NaCd2PuO6 (R3) by r2SCAN+U → Pu-site μ_spin magnitude (incl. SOC) 1.18 μB, net spin moment μS from a spin-orbit calculation 0.97 μB per formula unit
Ca2Pd4GeP3 (P-4m2) by r²SCAN → σ_abs/V for a small spherical nanoparticle in water at λ = 400–700 nm 33 μm²/μm³, σ_abs/V for a small spherical nanoparticle in water at λ = 700–1350 nm 5.6 μm²/μm³